Task: estimate the PBEsol ΔSCF on r2SCAN+rVV10 geometries result for an S atom (in OS; bonded to O, and to 2 O of the surface) of reacted SOCl2 (split into OS (on O and Zr), HCl (with H from the slab, on Zr) and Cl (on Zr)) on monoclinic ZrO2(-111) hydroxylated to 4.5 bridged OH groups/nm² (surface concentration Γ = 0.75 nm⁻²) (remark: not checked against measurements; other products may be lower).
Answer: S 2p3/2 core-level shift relative to S bonded to O and 2 Cl in gas-phase SOCl2 -2.25 eV